DFT results

We ran r2SCAN+rVV10 on the band of the antisymmetric Ta-O stretch of OH bonded to Ta (mixed with the bend of OH bonded to Ta; one mode per cell) at the reacting site before the step Ta-O-H* + HfCl4 → Ta-O-HfCl3* + HCl (earlier: TaCl5 binds at O-H and loses Cl as HCl, then H2O replaces the grafted group's Cl with OH, releasing HCl (four times)) on low-cristobalite SiO<sub>2</sub>(101) (single-silanol coverage: 4.9 nm⁻²) (1.6 nm² cell) and found that its mean bond length ⟨r⟩ of the stretching bonds is 1.982 Å, its k<sub>∥</sub> (Cartesian, interatomic, along the bond) is 14.2 eV/Å² and its weight of the assigned motion in the band is 53 %.